Computed values

We ran hybrid DFT (HSE06) on the Vac_S defect in Mg₄Se₃S (space group Pmn2₁) (remark: further charges may be stable) and found that its (0/+2) transition level above the valence band is 2.04 eV and its (0/+2) transition level below the conduction band is 1.82 eV.
When the C_Sb defect in CdAlSbS (space group R3m) is calculated with hybrid DFT (HSE06), the acceptor ionization energy (-1/0) is 0.05 eV and the (-1/0) acceptor level below the conduction band is 0.99 eV.
We ran r2SCAN with HSE06 band edges on the Mg_Al defect in Ga₃AlO₆ (space group P1̄) (remark: further charges may be stable) and found that its acceptor ionization energy (-1/0) is 1.29 eV and its (-1/0) acceptor level below the conduction band is 3.35 eV.
When Cu vacancy in CaCu2S2 (space group P-3m1) is calculated with hybrid DFT (HSE06), the acceptor ionization energy (-1/0) is 0.07 eV and the (-1/0) acceptor level below the conduction band is 2.35 eV.